Computed values

At the r2SCAN meta-GGA level, an O atom (bonded to 3 In and 1 Ga; 2.74 Å from the defect) at an O vacancy holding one H (charge +1; as H on metal; the missing O was bonded to 3 In and 1 Ga; nearest metals In at 2.1 Å, In at 2.3 Å, In at 2.3 Å, Ga at 2.4 Å and Ga at 3.7 Å) in amorphous In-Ga-Zn oxide (In:Ga:Zn = 3:2:1) (remark: not checked against measurements; a learned potential made the glass; without the cell's charged background, about 0.2 eV higher per unit of positive charge; with the core hole its sign may differ) shows an initial-state ΔBE(O 1s) vs. the O mean in the defect-free film of 0.14 eV and a defect-induced initial-state shift in the O 1s binding energy of the same atom of 0.08 eV.
At the HSE06 hybrid DFT level, Li on Al's site in wurtzite AlN in P63mc (net spin 2 μB at charge 0 and 1 μB at charge -1) (remark: the carrier changes its orbital on the way; from an extrapolated curve; such barriers missed their lab check, and real ones can be far lower) shows a classical hole-capture energy barrier from the crossing of the configuration-coordinate curves, initial charge -1 of 0.07 eV.
According to ωB97X-D3(BJ), SnCl4 + CH3SH → Sn(CH3S)Cl3 + HCl (gas-phase protonolysis) has a ΔS of reaction at 1 bar and 298 K of -2.2 J/(mol K) and a change in zero-point energy on reaction of -3.7 kJ mol⁻¹.
According to LC-ωPBE, a threefold-coordinated Si atom with one dangling bond and three Si neighbours, near the interface between HfSiO4 and Si(001) (0.6 Å into the Si from interface 1, the upper (001) face of Si against HfSiO4, total charge 0, reaction: Si• + H2 → Si-H + H) (remark: one path at one site in one model; the same calculation in HSE06 missed its lab check) has an E(separated products) − E(separated reactants) of 0.98 eV.
According to LAK on r2SCAN geometries, a Zn atom (bonded to 4 O; 3.22 Å from the defect) at an O vacancy holding one H (charge -1; as H on metal; the missing O was bonded to 4 Zn; nearest metals Zn at 1.6 Å, Zn at 1.8 Å, Zn at 1.8 Å, Zn at 2.5 Å and Zn at 3.4 Å) in amorphous Ga-Zn oxide (Ga:Zn = 1:5) (remark: such values missed their lab check; a learned potential made the glass; metals trap two of the electrons, and in HSE06 such forms are almost never as stable as charge +1) has a zinc-67 quadrupolar coupling C_Q of -19.1 MHz.
At the r2SCAN+rVV10 level, a free-standing α-PbO2-type (Pbcn) TiO2(001) slab with 6 cation layers (Miller indices referred to a 4.5 × 5.5 × 4.9 Å cell, 2×1 surface cell, 3 H2O adsorbed per 50 Å² cell on each surface) (remark: not checked against measurements; sensitive to the arrangement of H; the k-mesh can miss a band edge) shows an ionisation energy I (mean of top and bottom faces) of 6.55 eV, an electron affinity averaged over both surfaces of 3.58 eV and a theoretical VBM–CBM gap (counting any surface states) of 2.98 eV.
According to HSE06 hybrid DFT, a near-interfacial As DB site (backed by one In and two Ga) with chlorine added to it in the Al2O3/In0.5Ga0.5As(110) heterostructure (0.6 Å into the In0.5Ga0.5As from interface 1, its upper (110) face against Al2O3) (remark: one site in one model; the defect moves or rebonds away from this site; the site was built around H, so may be tight; a lower structure may be missing; the passivant doesn't stay bonded at the defect; its depth differs with its charge; not checked against measurements) has an energy released on binding a free Cl atom, with the defect in charge state -1 both before and after of 2.14 eV and an energy gain on capture of a neutral Cl atom from vacuum (Fermi level at the In0.5Ga0.5As conduction-band minimum, positive if exothermic) of 2.39 eV.
At the r2SCAN+rVV10//rev-vdW-DF2 level, the reaction Ta((CH3)3CN)(N(CH3)2)2(NH2)* + H* → Ta((CH3)3CN)(N(CH3)2)(NH2)* + HN(CH3)2* on N-terminated ε-TaN(10-11) (remark: the same calculation in rev-vdW-DF2 missed its lab check) shows an activation barrier with respect to the separately adsorbed reactants of 2.07 eV.
At the r2SCAN meta-GGA level, Y diffusion along the coincident-site Rh(111)/SiO2(0001) heterointerface (O-terminated α-quartz SiO2) (13:4 supercell match, relative rotation 13.9°, with the strain (-1.5% and -1.5%) applied to SiO2) (remark: this method missed its lab check; an idealized interface; metastable, as the host can rebuild around the defect; the defect probably lies lower away from the interface) shows an energy of the segregated solute minus that at its most stable site in bulk Rh of -4.79 eV.
According to PW6B95-D3(BJ)//ωB97X-D3(BJ), the exchange reaction SiHCl(CH2CH3)2(g) + Zn(C2H5)2(g) → SiH(CH2CH3)3(g) + Zn(C2H5)Cl(g) (remark: not checked against measurements) has a ΔH‡(298 K) relative to separated reactants on the singlet surface of 90.0 kJ mol⁻¹.
According to r2SCAN molecular dynamics, one impact of a neutral 25 eV Ar atom on single layer of WS2 (normal impact, line of incidence missing the top S by 1.08 Å and the W 1.6 Å below the top by 1.12 Å, substrate at 0 K, z measured downward from the highest host atom, z < 0 above) (remark: one trajectory, not a mean) has a distance from the projectile to the nearest atom at 67.4 fs of 2.35 Å, a distance from the projectile to the nearest atom at 85.5 fs of 2.37 Å, a distance from the projectile to the nearest atom at 100.3 fs of 2.55 Å, a distance from the projectile to the nearest atom at 127 fs of 3.28 Å and a distance from the projectile to the nearest atom at 140 fs of 3.75 Å.
According to DFT-LDA, Hf0.5Zr0.5O2:Lu (Pca2₁, 6.25% cation-site substitution, 1.56% of O sites vacant for charge balance) (in-plane lattice fixed to the polar phase's (001) plane at +2% biaxial strain, most stable orientation of this phase, one Hf15Zr15Lu2O63 special quasirandom structure) (remark: not checked against measurements) has a shortest axis of the pseudocubic unit cell of 4.942 Å, a second-longest pseudocubic lattice parameter of 5.107 Å and a longest edge of the pseudocubic cell of 5.305 Å.
According to DFT (PBEsol), the band of the Si-O stretch of OH bonded to Si (3 modes per cell) at the reacting site after the step O-HfCl3* + MeNH2 → O-HfCl2(NHMe)* + HCl (earlier: HfCl4 binds at O-H and loses Cl as HCl) on α-cristobalite SiO2(101) with 4.9 single silanols per nm² (1.6 nm² cell) (remark: another conformer than in r2SCAN+rVV10; the product may have lower forms) has an average length of the stretching bonds of 1.623 Å.
According to rev-vdW-DF2, the sublimation 1/2 Pb2(hmds)2(OiPr)2(s) → PbC9H25NOSi2(g) (molecular crystal, space group P-1, 1 formula unit per primitive cell) (remark: this method missed its lab check on differences between like compounds; probably too high, as the crystal has no thermal expansion or disorder) has an entropy change on sublimation at 298 K and 1 bar of 244 J/(mol K).
At the r2SCAN+rVV10 level, a C atom (in C3NiO3; bonded to O and Ni; one of 3 alike) of the adsorbed product of the step Ni(CO)4 → Ni(CO)3* + CO on hydroxylated α-Al2O3(0001), with 15.3 bridging OH per nm² (coverage 0.73 per nm²) (remark: the product may have lower forms) shows a C–O bond length of 1.15 Å, a C–Ni bond length of 1.78 Å and a height above the topmost non-hydrogen atom of the adsorbate-free surface of 2.6 Å.
According to binary-encounter-Bethe (BEB) theory on Hartree-Fock orbitals with an ωB97M-V threshold, gaseous ZnH(OH) (name: hydrido(hydroxo)zinc) (remark: this method missed its lab check) has a total electron-impact ionization cross section at the peak of 5.12 Å².
At the DFT (PBEsol) level, antipolar orthorhombic (Pbca) HfO2 with Sc on 6.25% of the cation sites and compensating vacancies on 1.56% of the O sites (clamped to the polar phase's (001) plane at +2% biaxial strain, in its own lowest orientation, one quasi-random Hf30Sc2O63 cell) (remark: not checked against measurements) shows an energy difference from the polar Pca2_1 film, E − E_film(Pca2_1) of -23.3 meV per formula unit.
At the LDA on r2SCAN+rVV10 geometries level, a wurtzite-phase Al0.67Sc0.33N(0001) layer between two tungsten (110) contacts held at the same potential (8 cation planes thick, ordered alloy with zigzag chains of the rarer cation, bcc W strained to fit the film, abrupt single-domain model, with 2/3 N added for each outermost cation at its top interface, polarized away from the top interface) (remark: not checked against measurements; an electrode reconstructed) shows a change in electron barrier height at the top interface relative to the stoichiometric interface of 0.82 eV.
According to r2SCAN meta-GGA, cleavage on the (010) plane of ZrSi2 in Cmcm (C49 structure, axes c < a < b, cut between atomic planes 1.53 Å apart, with Si outermost on both sides) has an unrelaxed E_sep (opening δ = 1.4 Å) of 3.089 J/m^2, an unrelaxed E_sep (opening δ = 1.9 Å) of 3.558 J/m^2, an unrelaxed E_sep (opening δ = 2.6 Å) of 3.788 J/m^2, an unrelaxed E_sep (opening δ = 3.6 Å) of 3.877 J/m^2 and an energy per unit area to pull the two halves far apart without relaxation of 3.911 J/m^2.
At the LAK on r2SCAN geometries level, an O atom (neighbours Zn at 2.03 Å (which has 5 O), In at 2.09 Å (4 O), Zn at 2.20 Å (5 O), In at 2.21 Å (6 O); 3.37 Å from the defect) at an O vacancy holding one H (charge 0; as H on metal; the missing O was bonded to 1 In, 1 Ga and 2 Zn; nearest metals Ga at 1.8 Å, Zn at 1.9 Å, Zn at 2.2 Å, In at 2.4 Å and Zn at 3.4 Å) in InGaZnO4 quenched into the amorphous state at 270 K ps⁻¹ (remark: not checked against measurements; a learned potential made the glass; it may ionize in a larger cell; this form is never the stable one in HSE06) shows a ¹⁷O isotropic hyperfine coupling constant of -36.0 MHz, a smallest-magnitude ¹⁷O A-tensor principal component of -27.3 MHz, a principal ¹⁷O HFCC (middle in magnitude) of -27.5 MHz and a largest-magnitude principal value of the ¹⁷O hyperfine tensor of -53.4 MHz.
At the r2SCAN+rVV10 level, calcium-doped zinc blende ZnS, 8.33 at.% on the cation sublattice (zero pressure, one Zn44Ca4S48 SQS) shows a cell volume per cation of 40.19 Å3.
According to HSE06 hybrid DFT, an O vacancy near the interface of orthorhombic Hf0.5Zr0.5O2(100) on amorphous SiO2 (1.8 Å into the orthorhombic Hf0.5Zr0.5O2 from interface 2) (remark: one site in one model; a metastable level; this method missed its lab check) has a Fermi energy, from the orthorhombic Hf0.5Zr0.5O2 VBM, at which charge states 0 and -1 are equally stable of 5.01 eV and a Fermi energy, from the orthorhombic Hf0.5Zr0.5O2 VBM, at which charge states -1 and -2 are equally stable of 4.91 eV.
According to DFT (PBEsol), cleavage along a (0001) plane doped with V at Co sites in cobalt metal in P6_3/mmc (Γ_V = 4.78 nm⁻² (1 per 4 primitive 2D cells), cell charge q = 0, cleaved between atomic planes spaced by 1.98 Å) has a maximum local magnetic moment at a rigid opening of 0.57 Å of 1.74 μ_B.
At the r2SCAN with semicore states level, an O atom (bonded to 2 In and 1 Ga at 1.85 to 2.13 Å) in amorphous In-Ga-Zn oxide (In:Ga:Zn = 10:1:1) (defect-free, quenched sample 6) (remark: such values missed their lab check; a learned potential made the glass) shows an electric quadrupole coupling constant C_Q of the O-17 nucleus of 4.79 MHz.